* HfTa₂Cr₈Al (P3m1, No. 156), Nb_Ta defect (next to 12 Cr, 3 Hf and 1 Ta), 1 out of 6: optPBE-vdW (remark: doubtful: it includes the strain energy of another functional's geometry) substitutional energy 0.20 eV
* TiPd₂ (I4/mmm, No. 139), Na_Ti defect, 1 out of 9: DFT-PBEsol substitutional energy 2.91 eV
* TiCr₃C₂Si₂ (P3m1, No. 156), N_C defect (next to 3 Cr and 3 Ti), 1 out of 8: MACE-MPA-0 (machine-learned potential) substitutional energy -1.07 eV
* Pb₆SSe₂Te₃ (P3m1, No. 156), Ga_Pb defect (site 1 of 6), 1 out of 18: PET-OMat-S (machine-learned potential) substitutional energy 0.79 eV
* La3B2N4 (Immm), O substituting for N, 1 in 16: DFT-PBEsol substitutional energy -2.83 eV
* Ba₃PtAs₄ (C2/m, No. 12), Au_Pt defect, 1 out of 5: vdW-DF3-opt2 (remark: doubtful: it includes the strain energy of another functional's geometry) substitutional energy 0.75 eV
* HfCoSi (Pnma, No. 62), Sc_Hf defect, 1 out of 8: PET-OMat-S (machine-learned potential) substitutional energy 0.08 eV
* Ag₄TeO₄S (P2₁3, No. 198), Mn_Ag defect (6-fold site), 1 out of 16: DFT-PBEsol substitutional energy 0.08 eV
* Ga₄AlSb₅ (I4̄m2, No. 119), Te_Sb defect (site 1 of 3), 1 out of 15: r2SCAN+rVV10 (remark: doubtful: it includes the strain energy of another functional's geometry) substitutional energy 0.58 eV
* MAX-phase Ti₂GaN, Al_Ga defect, 1 out of 8: DFT (LDA) (remark: doubtful: it includes the strain energy of another functional's geometry) substitutional energy 0.24 eV
* WMoIr₃Co₃ (P6̄m2, No. 187), Fe_Co defect, 1 out of 9: DFT (r2SCAN) substitutional energy 0.34 eV
* L21 MnCo₂Al, Ga_Mn defect, 1 out of 8: DFT-PBEsol substitutional energy -0.31 eV
* Sr₂IrAuC (P4/mmm, No. 123), Si_C defect, 1 out of 6: OFR2 (remark: doubtful: it includes the strain energy of another functional's geometry) substitutional energy 1.34 eV
* AgBC4N4 (P-43m), Y substituting for Ag, 1 in 4: BEEF-vdW substitutional energy -1.71 eV
* Pb₅HgTe₆ (C2/m, No. 12), Br_Te defect (site 1 of 2), 1 out of 24: DFT (r2SCAN) (remark: doubtful) substitutional energy -1.11 eV
* chalcopyrite silver indium telluride, Sb_Ag defect, 1 out of 8: hybrid DFT (HSE06) substitutional energy 3.24 eV
* δ-FeAl₃Si₂ (Pbcn, No. 60), Zn_Si defect, 1 out of 8: DFT (r2SCAN) substitutional energy 0.44 eV
* Ga4GeSb2Te (I-42m), Bi substituting for Sb, 1 in 10: hybrid DFT (HSE06) substitutional energy 0.49 eV
* Pb₂SnSTe₂ (P3̄m1, No. 164), Se_S defect, 1 out of 4: AM05 (remark: doubtful: it includes the strain energy of another functional's geometry) substitutional energy -0.14 eV
* Pd₅ZnP (P4/mmm, No. 123), Cl_P defect, 1 out of 4: DFT-PBEsol substitutional energy 3.12 eV
* Mo₆SnSe₈ (R3̄, No. 148), Ga_Sn defect, 1 out of 4: DFT (LDA) (remark: doubtful: it includes the strain energy of another functional's geometry) substitutional energy 0.10 eV
* β1-Cu₃Al, vanadium substitutional on aluminum, 1 out of 8: DFT (r2SCAN) (remark: doubtful) substitutional energy 1.54 eV
* chalcopyrite MgSiAs2 (I-42d), Ca substituting for Mg, 1 in 16: hybrid DFT (HSE06) (remark: doubtful: it includes the strain energy of another functional's geometry) substitutional energy -0.27 eV
* Heusler FeCo₂Ge (Fm3̄m, No. 225), Mo_Co defect, 1 out of 16: r2SCAN+rVV10 (remark: doubtful: it includes the strain energy of another functional's geometry) substitutional energy 1.14 eV
* monoclinic Pt₃Si, Mn_Si defect, 1 out of 8: DFT (r2SCAN) substitutional energy 0.73 eV
* Ta₃W₄Mo (P4/mmm, No. 123), Zr_Ta defect (site 2 of 2), 1 out of 12: DFT-PBEsol substitutional energy 0.74 eV
* MgNi₂AsO₆ (R3, No. 146), Te_As defect, 1 out of 4: AM05 (remark: doubtful: it includes the strain energy of another functional's geometry) substitutional energy 1.18 eV
* L12 PtNi3 (Pm-3m), Mn substituting for Ni, 1 in 24: hybrid DFT (HSE06) (remark: doubtful: the cell isn't fully relaxed) substitutional energy -2.26 eV
* metacinnabar (mercury sulfide), Rh_Hg defect, 1 out of 16: hybrid DFT (HSE06) (remark: doubtful: it includes the strain energy of another functional's geometry) substitutional energy 0.61 eV
* CaF2-type nickel disilicide, Mn_Si defect, 1 out of 16: DFT-PBEsol substitutional energy 0.36 eV
* SbAs₃Te₆ (P2₁/m, No. 11), Pb_Sb defect, 1 out of 4: r2SCAN+rVV10 (remark: doubtful: it includes the strain energy of another functional's geometry) substitutional energy -0.33 eV
* cobalt(II) selenide (R3m, No. 160), P_Se defect, 1 out of 15: DFT (r2SCAN) substitutional energy -0.02 eV